[PBE+D3(BJ)] Sn3V2S2Se8 in P3m1: atomic volume = 22.5 Å³/atom